Calculated properties

O/ZrN(100) (single adatom, bare surface) | RPBE (remark: the same calculation in r2SCAN+rVV10 missed its lab check on barriers; the program warned about an electronic state) | activation energy for adatom hopping along the easiest direction: 0.455 eV
Ga-Zn-O in the amorphous phase (Ga:Zn at. ratio 1:1), nearest metal to an H on metal at an O vacancy holding one H (charge -1; with two electrons trapped on metals) | LAK ΔSCF on r²SCAN geometries (remark: not checked against measurements; a learned potential made the glass; some sites may ionize in a larger cell; some sites include a lasting rearrangement of the glass) | Ga 2p ΔBE spread (1σ over the 11 selected sites that are Ga): 0.30 eV
amorphous In-Ga-Zn oxide (In:Ga:Zn = 2:3:1), O atom (bonded to 2 In and 1 Ga; 3.46 Å from the defect) at interstitial H (charge +1; as a hydroxyl; nearest metals Zn at 2.5 Å, Ga at 2.6 Å, In at 2.6 Å, In at 2.7 Å and In at 2.7 Å) | r²SCAN (remark: such values missed their lab check; a learned potential made the glass) | nuclear quadrupole coupling constant C_Q of ¹⁷O: 6.41 MHz | electric-field-gradient (EFG) asymmetry η: 0.11
the reaction AlH3(N(CH3)3)* → AlH2(N(CH3)3)* + H* on Mo(110) precovered with 14.3 Al per nm², 1.12 nm² cell | rev-vdW-DF2 | r(Al···H) of the scissile bond in the transition structure: 2.64 Å | imaginary frequency of the transition state (magnitude, rigid slab): 78 cm^-1 | E_ZPE(TS) − E_ZPE(IS): -0.06 eV
Ga-Zn-O in the amorphous phase (Ga:Zn at. ratio 2:1), O atom (neighbours Ga at 1.92 Å (which has 5 O), Ga at 1.94 Å (3 O), Zn at 2.02 Å (4 O), Zn at 2.08 Å (5 O); 2.94 Å from the defect) at an O vacancy holding two H (charge 0; as two H on metals; the missing O was bonded to 2 Ga and 2 Zn; nearest metals Ga at 2.2 Å, Ga at 2.4 Å, Zn at 2.5 Å, Zn at 2.6 Å and Ga at 3.6 Å) | HSE06 on r²SCAN geometries (remark: such values missed their lab check; a learned potential made the glass) | nuclear quadrupole coupling constant C_Q of ¹⁷O: -2.92 MHz | electric-field-gradient (EFG) asymmetry η: 0.28
pristine MgO (100) facet, Cl atom (bonded to Ta, and to Mg of the surface; one of 4 alike) of intact adsorbed TaCl5, coverage 0.71 × 10¹⁴ cm⁻² | HSE06 ΔSCF on r²SCAN+rVV10 geometries (remark: not checked against measurements; a bond of the surface opens) | Cl 2p3/2 binding energy shift with respect to the mean Cl bonded to Ta in the free TaCl5 molecule (5 atoms): -2.40 eV
Ir(CH2CCH2)(CO)3 on CH3C/Ir(111) at a precoverage of 6.2 CH3C/nm², lateral cell area: 1.61 nm² | rev-vdW-DF2 (remark: an adsorbed state may be short-lived) | shortest bond from adsorbate Ir to surface Ir: 2.60 Å | minimum adsorbate–surface C–Ir distance: 1.91 Å | longest intra-adsorbate Ir-C bond length: 2.26 Å | maximum C-C bond length within the adsorbate: 1.50 Å | longest intra-adsorbate C-O bond length: 1.19 Å
monoclinic ZrO2 [P21/c], Y on Zr's site next to interstitial H, charge +1, spin 1/2, about C1 symmetry, nucleus: O with 3 Zr at 2.06 to 2.14 Å, 4.96 Å from the atom with the most spin | PBEsol on HSE06 geometries (remark: a lower, rearranged state exists) | isotropic hyperfine interaction with the oxygen-17 nucleus: -2.90 MHz | anisotropic ¹⁷O hyperfine coupling constant b (A∥ = a + 2b): -6.89 MHz | quadrupolar coupling constant χ of oxygen-17: 0.90 MHz | ∫(ρ↑ − ρ↓) dV over the atom's Voronoi cell: 0.044 electrons
reaction Ru(dmbd)(CO)3* → Ru(CH3C(CH)C(CH2)CH3)(CO)3* + H* on Ru(0001) precovered with 3.8 CO per nm², 1.59 nm² cell, dmbd: 2,3-dimethylbutadiene | RPBE//rev-vdW-DF2 (remark: the clean surface's value is doubtful) | transition-state destabilization relative to the clean surface, both energies referenced to the gas (positive = less stable): 0.68 eV
added cobalt atom in amorphous SiOₓ at x = 1.5, E_F = E_g/2 above the VBM | r²SCAN+rVV10 on r²SCAN geometries (remark: not checked against measurements; the glass is a bond-switching model; no lower charge was tried) | thermodynamically stable charge state: 0.00 e
a 2-atom Ni cluster on bare wurtzite ZnO(10-10), lowest form found, unreacted with the surface | HSE06+D3(BJ)//r²SCAN+rVV10 (remark: the same calculation in r2SCAN+rVV10 missed its lab check; the intact adatom is only metastable) | cluster binding energy per atom vs. separated adatoms on the surface (positive = bound): 0.54 eV | detachment energy of one atom to an isolated adatom: 1.07 eV
zinc blende gallium monoarsenide [F-43m], vacancy–tin defect pair (V_Ga–Sn_Ga), spin-1/2 center with charge -1 and roughly C1 symmetry | HSE (remark: probably depends on the cell's size; sensitive to the k-mesh) | net unpaired spin on all arsenic atoms combined: 0.86 electrons | net unpaired spin on all gallium atoms combined: 0.14 electrons | net unpaired spin on all tin atoms combined: 0.00 electrons
hydroxylated α-cristobalite SiO2(101) (single silanols, 4.9 OH/nm²), band of the bend of OH bonded to Si (mixed with the rock of CH3 bonded to C; the higher in wavenumber of 2 such; one mode per cell) at the reacting site after the step O-HfCl3* + tBuOH → O-HfCl2(OtBu)* + HCl (earlier: HfCl4 binds at O-H and loses Cl as HCl), A_cell = 1.6 nm² | r²SCAN+rVV10 (remark: such values missed their lab check in r2SCAN+rVV10; the product may have lower forms) | vibrational frequency in the harmonic approximation: 1050 cm^-1
the reaction Cu(hfac)(cod)* + H* → Cu(cod)* + Hhfac* on Al/Cu-terminated θ-CuAl2(101), Hhfac: hexafluoroacetylacetone (enol), cod: 1,5-cyclooctadiene, hfac: hexafluoroacetylacetonate | rev-vdW-DF2 (remark: the saddle is only one stage's, and another may be higher; a lower path, on which other bonds change too, may exist; a much lower path may exist; DFT didn't follow the whole path) | r(Cu···C) of the scissile bond in the transition structure: 2.12 Å | oxygen-hydrogen distance in the activated complex (bond being formed): 1.34 Å | imaginary frequency of the transition state (magnitude, rigid slab): 1432 cm^-1 | net Bader charge of the adsorbate at the transition state: -2.93 e | E_ZPE(TS) − E_ZPE(IS): -0.14 eV
an O vacancy near the interface of SiO2 on the polar faces of GaN, 6.1 Å into the amorphous SiO2 from interface 1, the Ga face, (0001), of GaN against SiO2, total charge 0, reaction: Si-Si + a free H atom → Si• + H-Si, or a bridge of H | r²SCAN (remark: one path at one site in one model; the start was held apart, and is no minimum; a doubtful saddle; no saddle lies above both ends; only H's modes are counted; not checked against measurements) | change in forward barrier height due to zero-point energy, for hydrogen: 0.000 eV | change in forward barrier height due to zero-point energy, deuterated: 0.000 eV | ZPE(transition state) − ZPE(final state) for hydrogen: -0.200 eV | zero-point vibrational energy correction to the reverse activation barrier, deuterium isotope: -0.141 eV | zero-point energy correction to the reaction energy, with hydrogen: 0.200 eV | zero-point energy correction to the reaction energy, with deuterium: 0.141 eV
Ga-Zn-O in the amorphous phase (Ga:Zn at. ratio 1:5), Zn atom (bonded to 4 O; 2.30 Å from the defect) at an O vacancy (charge 0; the missing O was bonded to 1 Ga and 3 Zn; nearest metals Ga at 1.4 Å, Zn at 1.7 Å, Zn at 2.0 Å, Zn at 2.3 Å and Zn at 3.4 Å) | r²SCAN (remark: not checked against measurements; a learned potential made the glass; with the core hole its sign may differ) | initial-state zinc 1s core-electron binding energy minus its mean value in the film without defects: 0.36 eV | ΔE_B(Zn 1s, initial state) with respect to the same site in the defect-free cell: 0.22 eV
monoclinic hafnium(IV) oxide, lithium–tin defect pair (Li_i–Sn_Hf), charge state +1 | r²SCAN (remark: such values missed their lab check) | initial-state O 1s ΔBE referenced to the defect-free host (1 atom, distance to defect center 1.7 Å, algebraic minimum over 2 nonequivalent sites at that distance): 0.46 eV | initial-state O 1s core-level binding energy shift relative to the pristine crystal for an atom 1.7 Å from the defect center (higher value of 2 inequivalent site types at that distance): 0.55 eV | O 1s XPS binding energy shift from the pristine host (initial-state approximation, one atom 1.8 Å away from the defect center): 0.39 eV | O 1s XPS binding energy shift from the pristine host (initial-state approximation, one atom 2.4 Å away from the defect center): -0.15 eV | initial-state O 1s ΔBE referenced to the defect-free host (1 atom, distance to defect center 2.8 Å, algebraic minimum over 2 nonequivalent sites at that distance): 0.28 eV | initial-state O 1s core-level binding energy shift relative to the pristine crystal for an atom 2.8 Å from the defect center (higher value of 2 inequivalent site types at that distance): 0.37 eV
pristine AlN (10-10) facet, C atom (in C2H6N; bonded to 3 H and N; C-N 1.42 Å) of the adsorbed product of the step Ti(NMe2)4 → Ti(NMe2)3* + NMe2*, coverage 1.08 × 10¹⁴ cm⁻² | r²SCAN on r²SCAN+rVV10 geometries (remark: the product may have lower forms) | ground-state q_Bader(C): 0.41 e | q_Bader(C) with the core hole (hole charge included): -0.73 e | number of electrons gained by the adsorbate on core-hole formation from Bader analysis, which overestimates the charge transfer: 0.17
diamond-cubic germanium [Fd-3m], sulfur–boron defect pair (S_Ge–B_Ge), at the measured lattice, charge 0, spin 1/2, about Cs symmetry, nucleus: Ge with 4 Ge at 2.44 to 2.45 Å, 6.1 Å from the atom with the most spin | r²SCAN on HSE06 geometries | ∫(ρ↑ − ρ↓) dV over the atom's Voronoi cell: 0.026 electrons
product complex of the vapor-phase ligand redistribution GeH2Cl2 + AlH3 → GeH3Cl + AlH2Cl, singlet spin state | ωB97M-V//ωB97X-D3(BJ) (remark: not checked against measurements) | enthalpy relative to the separated reactants at 298 K: -141.9 kJ mol⁻¹
monoclinic gallium sesquioxide, vacancy–nitrogen defect pair (V_O–N_O), O sites: CN = 3 to Ga, d_avg = 1.91 Å, and CN = 4 to Ga, d_avg = 2.01 Å, M = 0 μB (q = +1), 1 μB (q = 0), metastable at q = +1 | HISS (remark: one charge is never the lowest (negative U); one vibration describes it poorly; the host also self-traps holes; from an extrapolated curve; such barriers missed their lab check, and real ones can be far lower) | hole capture barrier from Marcus theory (initial charge state 0): 0.42 eV
cubic boron nitride, boron-on-nitrogen antisite (B_N), charge +4, atom: B with 3 N at 1.57 to 1.58 Å and 4 B at 1.87 to 2.06 Å, part of the defect | PBEsol ΔSCF on r²SCAN geometries (remark: such values missed their lab check, which had only other elements; less sure, as charge may have moved towards the hole) | B 1s core-electron binding energy shift (ΔCEBE) relative to the pristine lattice: 4.05 eV
Si(111), with one Cl on each top Si atom, etch step Cl(g) → Cl (on the site's own Si), with the surface's Si-Si and Si-Si (the named bond) parted, and Si-Cl formed (the first reaction of Cl• near the Si-Si back bond of (*Si)2SiCl2; once the site has reacted with 1 Cl2), 1.15 nm² cell | RPBE//r²SCAN+rVV10 (remark: not checked against measurements; an adsorbed atom starts beneath the surface; includes the strain of a crowded layer; its electronic state is in doubt; without the halogen atom's spin-orbit coupling) | ΔE from the separated reactants to the product: -2.88 eV
the gas-phase protolysis SiH3OCH3 + H2 → SiH4 + CH3OH | transition-state theory with Eckart tunneling on PBE0-D3(BJ)//ωB97X-D3(BJ) (remark: the same calculation in ωB97M-V missed its lab check on rates) | log₁₀ of the rate coefficient in cm³ molecule⁻¹ s⁻¹ at 100 °C in the high-pressure limit: -39.3 | log₁₀ of the rate coefficient in cm³ molecule⁻¹ s⁻¹ at 200 °C in the high-pressure limit: -33.6 | log₁₀ of the rate coefficient in cm³ molecule⁻¹ s⁻¹ at 300 °C in the high-pressure limit: -29.8 | log₁₀ of the rate coefficient in cm³ molecule⁻¹ s⁻¹ at 400 °C in the high-pressure limit: -27.1
CdSe (cadmium(II) selenide) [F-43m], mode I cleavage on (111), cleavage between adjacent Cd and Se planes spaced 2.65 Å apart | r²SCAN | rigid-body separation energy E_sep at a crack opening of 0.15 Å: 0.047 J m⁻² | rigid-body separation energy E_sep at a crack opening of 0.3 Å: 0.158 J m⁻² | rigid-body separation energy E_sep at a crack opening of 0.45 Å: 0.301 J m⁻² | rigid-body separation energy E_sep at a crack opening of 0.6 Å: 0.457 J m⁻² | rigid-body separation energy E_sep at a crack opening of 0.8 Å: 0.665 J m⁻² | rigid-body separation energy E_sep at a crack opening of 1.05 Å: 0.906 J m⁻²
supported Fe_4 cluster on bare GaN(10-10), without surface reaction | GGA-PBEsol (remark: the same calculation in r2SCAN+rVV10 missed its lab check; rests on an intact structure that is metastable against reacting with the surface; the flat form isn't level) | relative energy of the upright or heaped isomer with respect to the flat-lying isomer: 0.13 eV
gaseous OiPr, name: isopropoxyl radical | binary-encounter-Bethe (BEB) theory on G0W0 levels//ωB97X-D3(BJ) (remark: not checked against measurements) | total electron ionization cross section at 12 eV: 0.109 Å² | total electron ionization cross section at 15 eV: 0.727 Å² | total electron ionization cross section at 20 eV: 2.81 Å² | total electron ionization cross section at 30 eV: 6.16 Å² | total electron ionization cross section at 50 eV: 9.13 Å² | total electron ionization cross section at 70 eV: 9.91 Å²
oxygen interstitial defect in amorphous In-Ga-Zn oxide of metal composition In:Ga:Zn = 1:4:1, site whose q = 0 optimized structure is a peroxide, cation distances 1.94 Å (Ga) and 2.22 Å (In) for one O, 1.93 and 2.27 Å (both Ga) for the other | r²SCAN (remark: a learned potential made the glass; not checked against measurements, and a related check on crystals missed; the RPA puts such levels lower in energy; one site in one model) | (-2/0) charge transition level below the CBM: 1.41 eV
InGaZnO4 (indium gallium zinc oxide) [P2/m], vacancy–gallium defect pair (V_In–Ga_Zn), cation-ordered model, 6-fold O-coordinated In site, mean neighbour distance 2.19 Å, spin moment 2 μB at charge +2 and 1 μB at charge +1 | DD-r²SCAN (remark: the same atoms are lower as another defect; from an extrapolated curve; such barriers missed their lab check, and real ones can be far lower) | classical electron capture barrier at charge +2 from the configuration coordinate diagram: 0.46 eV | classical hole capture barrier at charge +1 from the configuration coordinate diagram: 0.00 eV
gas-phase dissociative ionization e⁻ + Sb(NEtMe)2(OH) → Sb(NEtMe)2 + OH⁺ + 2 e⁻ | ωB97M-V//ωB97X-D3(BJ) (remark: not checked against measurements) | 0 K thermochemical limit for the reaction: 16.63 eV
Ga diffusion within the Σ5 symmetric tilt grain boundary with (310) boundary plane and [001] tilt axis in fcc Cu | GGA-PBEsol (remark: the same calculation in r2SCAN missed its lab check) | energy of substitutional Ga relative to the lowest-energy Ga configuration there: 0.00 eV | energy of the Ga_Cu–V_Cu pair relative to the most stable Ga state there: 0.59 eV | relative energy of the Ga interstitial or interstitialcy, referenced to the most stable Ga state there: 0.31 eV
amorphous In-Ga-Zn oxide (In:Ga:Zn = 2:1:3), O atom (bonded to 2 Ga and 1 Zn; 3.08 Å from the defect) at interstitial H (charge -1; as a hydroxyl; nearest metals Zn at 2.3 Å, Zn at 2.4 Å, Ga at 2.7 Å, Zn at 2.9 Å and Ga at 3.0 Å) | LAK on r²SCAN geometries (remark: such values missed their lab check; a learned potential made the glass; it may ionize in a larger cell; metals trap two of the electrons, and in HSE06 such forms are almost never as stable as charge +1) | nuclear quadrupole coupling constant C_Q of ¹⁷O: 5.05 MHz